Computed values

formula & symmetry & system & method & result \\
\hline
Cd6HgS3Te4 & R3m & - & DFT-r2SCAN & mean atomic volume 30.9 Å^3/atom \\
I$_3$O$_9$Y & P2$_1$/c & - & revPBE0 & calculated lowest direct band-gap energy E$_{dir}$ 5.282 eV \\
GaKS$_4$Sn & I$\bar{4}$ & - & DFT-PBEsol & heat of formation -0.75 eV/atom \\
Nb$_3$Ni$_4$ & I4/mmm & biaxial ε$_∥$ = -1.5%, (110) plane & DFT-r2SCAN & mean atomic volume 13.5 Å^3/atom \\